Computed values

r²SCAN+rVV10 gives the reaction [C2H3O2]* + Hf(OtBu)4 → OtBu* + [C2H3O2]Hf(OtBu)3 (Hf(OtBu)4 = tetrakis(tert-butoxo)hafnium) at a full inhibitor layer of acetic acid (bound by AcOH + NH2* → C2H3O2* + NH3; 4.3 per nm²) on amorphous Si3N4 with 4.3 NH2 and 4.3 NH per 100 Å² of surface (supercell area of 1.16 nm²) (remark: not checked against measurements; its edge-sharing tetrahedra may be unusually reactive; one patch of a glass that a learned potential made; the slab has a lower form) an E(adsorbed products) − E(separated reactants) of -0.74 eV and a reaction energy from the separated reactants to the separated products of -0.11 eV. LC-ωPBE-D3(BJ)/SMD//B3LYP-D4 predicts that H3PO4-mediated Si–N bond cleavage in the SiF3-NH2 cluster model of SiN_x in water (plus 3 explicit H2O, etchant conc. 1 M, proceeding associatively on a path other than the lowest found) (remark: this method missed its lab check; rough, as a constrained structure stands in for a saddle; ωB97M-V's Si-N barriers are far below those from measured etch rates) has a Gibbs energy of activation at 25 °C taken as the largest increase from the reactants or any preceding minimum of 89.1 kJ/mol. rev-vdW-DF2//r²SCAN+rVV10 gives initially bare Cu(111), after adsorbing 1.5 Br per nm² (0.66 nm² cell) (remark: r2SCAN+rVV10 missed its lab check on level shifts) a work function (WF) of 5.04 eV and a Δφ vs. the unmodified surface of -0.02 eV. r²SCAN+rVV10 predicts that the reaction 1/2 H2(g) → H(surface) on Si(110):H with one H on every top-layer Si atom, plus 1.6 adsorbed H per nm² (cell area 1.25 nm²) (remark: this method missed its lab check on metals; a rebuilt layer, which a real surface needn't reach) has an avg. reaction energy, zero to current coverage of 0.20 eV.